Task: estimate the HSE06 hybrid DFT result for Rb2AgRhBr6 (P-3m1).
Answer: computed E_gap 2.2 eV